According to HSE06-D3(BJ)//r²SCAN+rVV10 with a CCSD(T) cluster correction, the reaction O-SiHCl(OH)* + H2O → O-SiH(OH)2* + HCl (co-reactant's ligand exchange; following O-H* + SiHCl3 → O-SiHCl2* + HCl and then O-SiHCl2* + H2O → O-SiHCl(OH)* + HCl; the grafted Si is bonded to one O of the surface) on α-cristobalite SiO2(101) with a single-silanol density of 4.9 nm⁻² (1.63 nm² surface cell) (remark: r2SCAN+rVV10 missed its lab check on barriers; a higher saddle may lie on the way) has an activation barrier (largest energy increase from a minimum to a saddle) of 1.12 eV, an ETS relative to the separated reactants of 0.38 eV and a backward barrier, taken as the largest minimum-to-saddle rise of 0.82 eV.